First-principles data

- orthorhombic Nb5Ru6Zn (Cmmm): r²SCAN ε2^inter(0.5 eV) 68, ε2^inter(0.75 eV) 48, ε2^inter(1 eV) 40, ε2^inter(1.25 eV) 33, ε2^inter(1.5 eV) 30, ε2^inter(2 eV) 31
- monoclinic SrNi2 (C2/m): r²SCAN ε2^inter(0.5 eV) 64, ε2^inter(0.75 eV) 45, ε2^inter(1 eV) 37, ε2^inter(1.25 eV) 25, ε2^inter(1.5 eV) 19, ε2^inter(2 eV) 14
- tetragonal PdAgAuAl (P4mm): r²SCAN ε2^inter(3 eV) 5.9, ε2^inter(5 eV) 4.3
- tetragonal MgHf2Rh2 (P4/mbm): r²SCAN ε2^inter(0.5 eV) 78, ε2^inter(0.75 eV) 41, ε2^inter(1 eV) 27, ε2^inter(1.25 eV) 21, ε2^inter(1.5 eV) 15, ε2^inter(2 eV) 13
- LaO (P63/m): r2SCAN+rVV10 ε2^inter(3 eV) 2.0, ε2^inter(5 eV) 1.1
- rhombohedral Ca2Cu5Al12 (R-3m): r²SCAN ε2^inter(3 eV) 13, ε2^inter(5 eV) 5.1
- tetragonal Au4Al (I4/m): r²SCAN ε2^inter(3 eV) 7.2, ε2^inter(5 eV) 4.7
- Rh2PdZn9 (P4/mmm): r²SCAN ε2^inter(3 eV) 9.0, ε2^inter(5 eV) 7.9
- orthorhombic CaNiZn2 (Cmcm): r²SCAN ε2^inter(3 eV) 8.4, ε2^inter(5 eV) 3.5
- V6NiIr (Pm-3): r²SCAN ε2^inter(3 eV) 19, ε2^inter(5 eV) 9.4
- orthorhombic Sr3Rh4Si4 (Immm): r²SCAN ε2^inter(0.5 eV) 60, ε2^inter(0.75 eV) 42, ε2^inter(1 eV) 34, ε2^inter(1.25 eV) 26, ε2^inter(1.5 eV) 21, ε2^inter(2 eV) 14
- tetragonal Sr2Ag3In4Sn (P-4m2): r²SCAN ε2^inter(3 eV) 10, ε2^inter(5 eV) 4.0
- tetragonal SrZn2Ga2 (I4/mmm): r²SCAN ε2^inter(3 eV) 14, ε2^inter(5 eV) 4.9
- monoclinic Pd3Cu2Au4 (C2/m): r²SCAN ε2^inter(3 eV) 10, ε2^inter(5 eV) 5.0
- tetragonal TlCrBr2F (P4/mmm): r2SCAN+U+rVV10 ε2^inter(3 eV) 0.48, ε2^inter(5 eV) 5.6
- hexagonal Cs7O (P-6m2): r²SCAN ε2^inter(3 eV) 0.49, ε2^inter(5 eV) 0.42
- hexagonal Zr5InSn3 (P6_3/mcm): r²SCAN ε2^inter(0.5 eV) 55, ε2^inter(0.75 eV) 30, ε2^inter(1 eV) 25, ε2^inter(1.25 eV) 20, ε2^inter(1.5 eV) 22, ε2^inter(2 eV) 20
- tetragonal MgHf3Ru4 (P4/mmm): r²SCAN ε2^inter(3 eV) 17, ε2^inter(5 eV) 11
- monoclinic Y2RhGa2 (C2/m): r²SCAN ε2^inter(0.5 eV) 49, ε2^inter(0.75 eV) 44, ε2^inter(1 eV) 35, ε2^inter(1.25 eV) 30, ε2^inter(1.5 eV) 21, ε2^inter(2 eV) 16
- tetragonal YNbSi (P4/nmm): r²SCAN ε2^inter(3 eV) 17, ε2^inter(5 eV) 7.6
- cubic Cr3Ga (Fm-3m): r²SCAN ε2^inter(0.5 eV) 26, ε2^inter(0.75 eV) 31, ε2^inter(1 eV) 37, ε2^inter(1.25 eV) 32, ε2^inter(1.5 eV) 23, ε2^inter(2 eV) 16
- monoclinic Sc3PSe2 (C2/m): r²SCAN ε2^inter(3 eV) 5.5, ε2^inter(5 eV) 8.9
- tetragonal La2PdAl (P4/mmm): r²SCAN ε2^inter(0.5 eV) 51, ε2^inter(0.75 eV) 43, ε2^inter(1 eV) 30, ε2^inter(1.25 eV) 21, ε2^inter(1.5 eV) 33, ε2^inter(2 eV) 22
- tetragonal Ca2Au2Al6Si3 (I4mm): r²SCAN ε2^inter(3 eV) 21, ε2^inter(5 eV) 6.8